compound & system & functional & remark & stable charge across the gap of Si [e] \\
\hline
Si dangling bond (backed by two Si and one O) with added NH2 near the interface of HfO2/SiO2 on Si(001) & 0.5 Å deep in Si, interface 4, bottom Si(001)/SiO₂ interface & hybrid DFT (HSE06) & one site in one model; shallow levels aren't counted; a lower structure may be missing; its depth differs with its charge & 0.00 \\
B on Si's site near the interface of SiO2 on Si(001) (model 2) & depth in Si = 8.0 Å, relative to interface 1 & HISS & one site in one model; shallow levels aren't counted & -1 \\